DFT results

With DFT (PBEsol), we obtain for the (110) GaLa2Rh2 surface [Cmce] (d_slab = 7.6 Å) a work function Φ of 3.18 eV.

Calculations on the (001) surface of Pd5Se4 [P21/c] (10.8 Å film) with DFT (PBEsol) yield a work function Φ of 5.17 eV.

Calculations on the (11-20) AuIn2NiPd surface [P3m1] (d_slab = 8.7 Å) with HISS yield a work function Φ of 4.40 eV.

Calculations on a (001)-oriented slab of Ag2Ba3Sn2 (ca. 8 Å thick, in the ordered crystal's own setting, outermost Sn sites occupied by In) with rMS-RPBEl yield a work function Φ of 2.35 eV.

Calculations on the (110) In4Pd5Zr surface [P4/mmm] (d_slab = 7.1 Å) with DFT (PBEsol) yield a work function Φ of 4.44 eV.

Calculations on the (100) surface of HfTiBi [Pnma] (10.9 Å film) with r2SCAN+SOC yield a work function Φ of 3.09 eV.

Calculations on a (11-20)-oriented slab of CaGaRhSr (≈11-Å-thick layer, indices in the ordered crystal's lattice basis) with DFT (PBEsol) yield a work function Φ of 3.09 eV.

Calculations on the (100) Au6Mn2Pd3 surface [C2/m] (d_slab = 8.6 Å) with optB86b-vdW yield a work function Φ of 5.00 eV.